## gaseous SnH2(AsH3), name: (arsine)dihydridotin
ωB97X-D3(BJ) results
E_ZPE: 0.997 eV
lowest harmonic vibrational frequency: 108 1/cm
max. harmonic vib. freq.: 2332 1/cm

## gaseous BiCl, name: bismuth monochloride
ωB97X-D3(BJ) results
E_ZPE: 0.022 eV
harmonic vibrational frequency: 352 1/cm

## gaseous Cu(OH)2⁻, singlet, anion of: dihydroxocopper
ωB97X-D3(BJ) results
E_ZPE: 0.663 eV
lowest harmonic vibrational frequency: 145 1/cm
max. harmonic vib. freq.: 3868 1/cm

## gaseous Y(NH2)2, name: diamidoyttrium
ωB97X-D3(BJ) results
E_ZPE: 1.301 eV
lowest harmonic vibrational frequency: 112 1/cm
max. harmonic vib. freq.: 3613 1/cm

## gaseous SiF3(OPh), name: trifluoro(phenoxy)silane
ωB97X-D3(BJ) results
E_ZPE: 2.892 eV

## gaseous GeF3⁺, singlet, cation of: trifluorogermyl radical
ωB97X-D3(BJ) results
E_ZPE: 0.202 eV

## gaseous PCl2(NCO)⁺, doublet, cation of: dichloro(isocyanato)phosphine
ωB97X-D3(BJ) results
E_ZPE: 0.499 eV
max. harmonic vib. freq.: 2416 1/cm

## gaseous VOCl, name: chlorooxovanadium
ωB97X-D3(BJ) results
E_ZPE: 0.099 eV

## gaseous Ru(PMe3)⁻, doublet, anion of: (trimethylphosphine)ruthenium
ωB97X-D3(BJ) results
E_ZPE: 3.098 eV

## gaseous [(InI3)2]⁻, doublet, anion of: indium triiodide dimer
ωB97X-D3(BJ) results
E_ZPE: 0.106 eV
lowest harmonic vibrational frequency: 11 1/cm
max. harmonic vib. freq.: 229 1/cm

## gaseous Ru(Me-amd)(CO)2⁻, singlet, anion of: dicarbonyl(N,N'-dimethylacetamidinato)ruthenium
ωB97X-D3(BJ) results
E_ZPE: 4.029 eV

## gaseous TeI2, name: tellurium diiodide
ωB97X-D3(BJ) results
E_ZPE: 0.033 eV

## gaseous Rh(CO)(NO)⁻, doublet, anion of: carbonyl(nitrosyl)rhodium
ωB97X-D3(BJ) results
E_ZPE: 0.366 eV
lowest harmonic vibrational frequency: 56 1/cm
max. harmonic vib. freq.: 1963 1/cm

## gaseous Al(SiCl3)Cl2, name: dichloro(trichlorosilyl)aluminium
ωB97X-D3(BJ) results
E_ZPE: 0.270 eV
lowest harmonic vibrational frequency: 7 1/cm
max. harmonic vib. freq.: 626 1/cm

## gaseous MoCp2H⁻, singlet, anion of: bis(cyclopentadienyl)hydridomolybdenum
ωB97X-D3(BJ) results
E_ZPE: 4.752 eV

## gaseous TaClBr4⁺, doublet, rearranged, cation of: tetrabromochlorotantalum
ωB97X-D3(BJ) results
E_ZPE: 0.137 eV
lowest harmonic vibrational frequency: 11 1/cm
max. harmonic vib. freq.: 439 1/cm

## gaseous RhI⁺, quartet, cation of: rhodium monoiodide
ωB97X-D3(BJ) results
remark: a ground state's spin is unsure
E_ZPE: 0.013 eV
harmonic vibrational frequency: 210 1/cm

## gaseous Si(CF3)Cl⁺, doublet, cation of: chloro(trifluoromethyl)silicon
ωB97X-D3(BJ) results
E_ZPE: 0.426 eV
lowest harmonic vibrational frequency: 32 1/cm
max. harmonic vib. freq.: 1306 1/cm

## gaseous BH2⁺, singlet, cation of: boron dihydride
ωB97X-D3(BJ) results
E_ZPE: 0.473 eV

## gaseous VH3⁺, quartet, rearranged, cation of: vanadium trihydride
ωB97X-D3(BJ) results
E_ZPE: 0.523 eV

## gaseous ZnMe(NMe2)⁺, doublet, cation of: (dimethylamido)(methyl)zinc
ωB97X-D3(BJ) results
remark: a structure keeps a stray imaginary mode
E_ZPE: 3.162 eV

## gaseous SO2Cl⁺, singlet, cation of: chlorodioxosulfur
ωB97X-D3(BJ) results
E_ZPE: 0.292 eV

## gaseous VO(OH)2, name: dihydroxooxovanadium
ωB97X-D3(BJ) results
E_ZPE: 0.809 eV
lowest harmonic vibrational frequency: 87 1/cm
max. harmonic vib. freq.: 3929 1/cm

## gaseous Sn(SiH3)4⁻, doublet, anion of: tetrakis(silyl)tin
ωB97X-D3(BJ) results
E_ZPE: 2.604 eV

## gaseous GeH2Br2⁻, doublet, anion of: dibromogermane
ωB97X-D3(BJ) results
E_ZPE: 0.433 eV
lowest harmonic vibrational frequency: 76 1/cm
max. harmonic vib. freq.: 2077 1/cm

## gaseous MoCl(CO)4, name: tetracarbonylchloromolybdenum
ωB97X-D3(BJ) results
E_ZPE: 0.917 eV

## gaseous PHBr, name: bromohydridophosphorus
ωB97X-D3(BJ) results
E_ZPE: 0.231 eV

## gaseous GaCl2(PH3)⁻, singlet, in loosely held pieces, anion of: dichloro(phosphine)gallium
ωB97X-D3(BJ) results
E_ZPE: 0.749 eV
lowest harmonic vibrational frequency: 46 1/cm
max. harmonic vib. freq.: 2519 1/cm

## gaseous SiCl3(NCO)⁺, doublet, cation of: trichloro(isocyanato)silane
ωB97X-D3(BJ) results
E_ZPE: 0.510 eV
lowest harmonic vibrational frequency: 47 1/cm
max. harmonic vib. freq.: 2214 1/cm

## gaseous NiBr, name: nickel monobromide
ωB97X-D3(BJ) results
E_ZPE: 0.020 eV
harmonic vibrational frequency: 315 1/cm

## gaseous AlH2(OH), name: dihydrido(hydroxo)aluminium
ωB97X-D3(BJ) results
E_ZPE: 0.731 eV
lowest harmonic vibrational frequency: 442 1/cm
max. harmonic vib. freq.: 3965 1/cm

## gaseous RuI4⁺, doublet, cation of: ruthenium tetraiodide
ωB97X-D3(BJ) results
E_ZPE: 0.087 eV
lowest harmonic vibrational frequency: 46 1/cm
max. harmonic vib. freq.: 321 1/cm